DFT results

B in place of one Ru atom 4.4 Å below the Ru(10-11) surface | BEEF-vdW on rescaled rev-vdW-DF2 geometries (remark: the same calculation in rev-vdW-DF2 missed its lab check on pure metals) | ΔE for host + BH₃(g) → host with B in place of one Ru + 3/2 H₂(g) + Ru(s) 1.03 eV
decomposition of surface-bound H₂ to 2 surface-bound hydrogen atoms on Ir(111) already carrying 7.8 F per nm², cell cross-section 1.03 nm^2 | RPBE//rev-vdW-DF2 (remark: it binds differently on the clean surface; the clean surface's value is doubtful) | transition-state destabilisation relative to the clean surface, both energies referenced to the gas (positive = less stable) -0.56 eV
AsH3 adsorbed on W(110), with half a layer of O in threefold hollows (2×1), coverage 0.88 per nm², intact | vdW-DF2 (remark: at best metastable, as a reacted form is lower in r2SCAN+rVV10) | shortest interfacial As-W bond, adsorbate As to substrate W 2.81 angstrom
interstitial H in amorphous InGaZnO4 of low density (5.24 g/cm³), 168-atom sample no. 3 | HISS (remark: a learned potential made the glass; not checked against measurements) | charge transition level ε(+1/-1) below the CBM using the lowest-energy site of each charge state (-1 state restricted to the hydride) -0.43 eV | (+1/-1) charge transition level below the conduction band minimum, between the most stable site of each charge state 0.09 eV
c-BN, Asᵢ defect, +3 charge state, 1 × 10²⁰ defects per cm³, excluding phonon scattering by free carriers | HSE06 (partly with r2SCAN force constants) + T-matrix and Boltzmann transport (remark: the same calculation in r2SCAN missed its lab check on dopants that give free carriers; the defect's scattering is probably a little low) | lattice contribution to the thermal conductivity at 200 K 384 W/mK | lattice contribution to the thermal conductivity at 400 K 209 W/mK | lattice contribution to the thermal conductivity at 600 K 186 W/mK
one Ru atom on free-standing monolayer h-BN with a single B vacancy whose 3 rim atoms are replaced by O, at the transition state for passing through | r2SCAN+rVV10 | d_⊥ from the sheet mid-plane 0.66 angstrom | Bader charge of Ru 0.38 e | μ_Ru (Hirshfeld) 0.03 μ_B | total magnetic moment 0 μ_B | shortest Ru–O interatomic distance 2.03 angstrom | shortest Ru–B interatomic distance 2.03 angstrom
amorphous In-Ga-Zn oxide (In:Ga:Zn = 4:2:3), O atom (bonded to 2 In and 1 Ga at 1.80 to 2.24 Å), defect-free, quenched sample 3 | LAK on r2SCAN geometries (remark: such values missed their lab check; a learned potential made the glass) | NQCC C_Q for ¹⁷O 4.51 MHz
bare Co(0001) surface, O atom (bonded to 3 Co of the surface) of the adsorbed product of the step MoO2Cl2 → MoOCl2* + O*, adsorbed at an areal density of 1.19/nm² | r2SCAN on r2SCAN+rVV10 geometries (remark: the product may have lower forms) | Q_Bader of O (ground state) -0.96 e | net Bader charge of the core-ionized oxygen atom, core-hole charge included -0.71 e | ground-state local spin moment of O 0.22 μ_B | spin moment on the oxygen atom in the core-hole final state 0.10 μ_B | Bader electron gain ΔN of the adsorbate in response to core ionization (overestimates the transferred charge) 0.78